Simulation summary

HfNiGe [P6$_3$mc] | r2SCAN | volume per atom 15.4 A^3/atom
CsBC$_4$N$_4$ [C2/c], neutral C vacancy defect, 40-atom simulation cell | HSE06 | calculated maximum bandgap in the neighbourhood of the Fermi energy 5.251 eV | calculated occupied-unoccupied gap 5.251 eV | total spin moment m$_s$ of the cell 2 Bohr magnetons | largest local spin magnetic moment μ$_{spin}$ 1.165 Bohr magnetons
Rb$_2$Pt$_4$SeS$_5$ [Cm] | HSE06 | alloy formation enthalpy from the R$\bar{3}$m parent compounds RbPt$_2$Se$_3$ and RbPt$_2$S$_3$ 2.782 meV per atom
Ti$_2$RuPtBi$_2$ [I$\bar{4}$2d] | r2SCAN | volume per atom 20.7 A^3/atom
Cu$_3$BiSe$_4$ [I$\bar{4}$2m], Sn incorporated on the Bi sublattice, 1/4 substitution | PET-OMAD-S (machine-learned potential) | substitution energy E$_{sub}$ -0.72 eV
InCrO$_2$ [R$\bar{3}$m] | MVS | calculated band gap 0.00 eV
Ga$_2$PSb(11$\bar{2}$0) slab [P3m1], 8.1 Å slab | HSE06 | calculated band gap 1.66 eV
YZnSbO [P4/nmm], neutral Sb vacancy, 32-atom cell | N12 (remark: doubtful) | total spin moment m$_s$ of the cell 0.071 Bohr magnetons | largest local spin magnetic moment μ$_{spin}$ 0.007 Bohr magnetons